Formula; Space group; Case; Theory; Remark; Result
Ru; #194; interstitial-interstitial B–N complex, supercell of 96 sites, d(B–N) = 2.49 Å, 3 host neighbors in common, CN(B–Ru) = 6, CN(N–Ru) = 6; RPBE on rescaled r2SCAN geometries; "not checked against measurements; may not be converged with the cell's size"; E_bind (> 0 attractive, < 0 repulsive) -0.281 eV
CdI2-type HfS2; -; K incorporated on the Hf sublattice (KHf); r2SCAN+rVV10; -; "K–S nearest-neighbour bond length for charge +1 2.87 Å; Δr(K) from the lattice site, q = +1 2.33 Å; K–S nearest-neighbour bond length for charge -1 2.84 Å; Δr(K) from the lattice site, q = -1 1.82 Å; K–S nearest-neighbour bond length for charge -3 2.81 Å; Δr(K) from the lattice site, q = -3 0.05 Å"
amorphous In2O3; -; "In atom (bonded to 4 O; to 5 O without the defect; 2.49 Å from the defect) at an O vacancy with one H 2.5 Å away (charge -1; as H on metal; the missing O was bonded to 3 In; the metals nearest to the vacant site are In at 1.7 Å, In at 2.0 Å, In at 2.5 Å, In at 3.3 Å and In at 4.0 Å)"; r²SCAN; "such values missed their lab check, which had only other elements; a learned potential made the glass; it may ionize in a larger cell; metals trap two of the electrons, and in HSE06 such forms are almost never as stable as charge +1"; "C_Q(¹¹⁵In) 271 MHz; asymmetry η_Q of the quadrupole coupling tensor 0.21"
Zn substituting for Cu in amorphous Cu50Zr50; -; average over sites; r²SCAN; "this method missed its lab check; a learned potential made the glass; some hops end in hardly any well; only 1 site gave a value; sites were chosen for an easy hop of the host's atom"; ΔQ relative to Cu self-diffusion (ΔE_m − E_b, vacancy mechanism, E_b > 0 for attraction) -0.26 eV
Si-doped layered hexagonal ZnO with charge-compensating cation vacancies (Si on 4.17%, vacancies on 4.17% of cation sites), layers held flat; -; cell and ions relaxed to zero stress, single Zn44Si2O48 SQS cell; r2SCAN+rVV10; not checked against measurements; "lattice parameter a 3.395 Å; c lattice parameter 4.430 Å"
perovskite CaTiO3 with 2 Gd substituting for Ca and 1 Ca vacancy per 8 formula units; -; lowest in energy of the configurations tested, no applied stress, space group Pm, referred to pseudocubic axes a ≤ b ≤ c; LDA; "not checked against measurements; the perovskite cell's tilts and polarity may come from its cation order"; "mean bridging-anion bond angle between neighbouring octahedra 152.5 degrees; maximum deviation of the cell angles from 90° 1.3 degrees"
zinc-blende GaAs; F-43m; C on As's site next to a vacancy of As, net spin 0 μB at charge +2 and 1 μB at charge +1; r²SCAN; "one charge is never the lowest (negative U); such energies were too low in their lab check"; "vertical transition energy for radiative electron capture, initial charge state +2 0.44 eV; vertical optical ionization energy, hole to the valence band, initial charge state +2 0.52 eV"
additional S atom in a-Ti42Si8N50; -; mean of the model structures; r²SCAN; "not checked against measurements; a cell of the glass isn't fully settled; the settled glass's own saddles weren't calculated, which makes the barrier unsure; a learned potential made the glass"; zero-point correction to the activation energy of permeation (from triplet S2 gas) 0.02 eV